First-principles data

At the DD-RSH-CAM level, interstitial F in B-Ta2O5 [C2/c] (remark: a lower state may be missing; the guest may have taken a host atom's site; this method missed its lab check) shows a max. stable charge state q of 3 e. At the r²SCAN with HSE06 band edges level, the aluminum interstitial in m-zirconium dioxide (remark: a lower state may be missing; a further charge may be stable) shows a max. stable charge state q of 3 e and a lowest stable charge state of 0.00 e. At the DD-RSH-CAM level, B on Al's site in alpha-AlF3 [R-3c] shows a max. stable charge state q of 2 e and a lowest stable charge state of -2 e. According to DD-RSH-CAM, a substitutional ruthenium impurity at the yttrium site in bixbyite yttria (on the 8a site with 6 O neighbours at a mean 2.28 Å) (remark: the carriers may be the host's own; a charge may not be stable) has a max. stable charge state q of 4 e.